Simulation summary

When N on O's site with added H near the interface of amorphous Al2O3 on β-Ga2O3(-201) (3.3 Å into the β-Ga2O3 from interface 1) is calculated with HSE06 (remark: one site in one model; the passivant doesn't stay bonded at the defect; this method missed its lab check), the isotropic N-14 hyperfine coupling of the atom with the most spin (charge state +5) is 13.8 MHz. We ran HSE06 on a threefold-coordinated N with a dangling bond (bonded to two Si and one Ga) near Si3N4/GaN interfaces on polar GaN faces (1.3 Å into the amorphous Si3N4 from interface 1, the Ga face, (0001), of GaN against Si3N4) (remark: one site in one model; the carrier is trapped on other atoms nearby; this method missed its lab check) and found that its isotropic N-14 hyperfine coupling of the atom with the most spin (charge state 0) is 23.7 MHz. When N_O near the a-Al2O3/a-InGa3Zn2O8 interface (2.5 Å into the amorphous InGa3Zn2O8 from interface 1, at a site bonded to 2 Ga + 2 Zn) is calculated with HSE06 (remark: one site in one model; this method missed its lab check), the isotropic N-14 hyperfine coupling of the atom with the most spin (charge state +3) is 24.5 MHz.